wurtzite AlN with 16.7% Gd on the cation sublattice, (0001) thin film, +3% epitaxial strain, one Al40Gd8N48 SQS supercell, lowest unconstrained path found for ferroelectric switching of 48 f.u. by HSE06 on r2SCAN+rVV10 geometries (remark: 4f levels left out) → calculated band gap Eg (at the transition state) 3.79 eV
amorphous InGaZnO4 (cooled at 3 K/ps), O atom (neighbours Ga at 1.84 Å (which has 4 O), In at 2.10 Å (6 O), In at 2.12 Å (5 O); 2.5 Å from the defect) at interstitial H (charge -1; as H on metal; nearest metals Zn at 1.8 Å, In at 2.0 Å, In at 2.4 Å, Ga at 2.7 Å and Ga at 2.7 Å) by LAK ΔSCF on r2SCAN geometries (remark: not checked against measurements; a learned potential made the glass; usually not the lowest form at this charge; without the cell's charged background, about 0.2 eV higher per unit of positive charge) → O 1s core-level shift (CLS) from the mean O binding energy in the pristine film -0.31 eV